We ran TASK on a near-interface V_Si at the polar faces of 4H-SiC under nitrided SiO2 (5.8 Å into the 4H-SiC from interface 1, the Si face, (0001), of 4H-SiC against nitrided SiO2, at a site bonded to 4 C) (remark: one site in one model; the same calculation in HSE06 missed its lab check) and found that its trap energy ET − EV for the -1/-2 transition, with EV of 4H-SiC is 1.95 eV and its trap energy ET − EV for the -2/-3 transition, with EV of 4H-SiC is 2.85 eV.